DFT results

When a Lu substitutional on Hf (Lu(Hf)) in monoclinic HfO2 (space group P21/c, no. 14) (spin-polarized, total moment 1 μB at charge state 0 and 0 μB at charge state -1) is calculated with DD-r2SCAN (remark: the same atoms are lower as another defect), the configuration coordinate displacement ΔQ for the 0/-1 transition is 3.29 amu^½ Å and the largest shift in atomic position between the relaxed 0 and -1 charge states is 0.16 Å.